Simulation summary

formula & symmetry & theory & result \\
\hline
Tb4Si3S12 & P21/c & r2SCAN meta-GGA & ΔE_f -1.65 eV atom⁻¹ \\
SrTe₂O₅ & P2₁/c & r2SCAN shifted to the HSE06 gap & direct absorption edge (α = 1 μm⁻¹) 5.08 eV; computed absorption onset relative to the band gap 0.19 eV; direct absorption edge (α = 10 μm⁻¹) 5.18 eV; α_dir(589 nm) 0.00 per μm; ideal solar conversion efficiency of a 0.5 micron thick PV cell without phonon-assisted absorption 0.0 % \\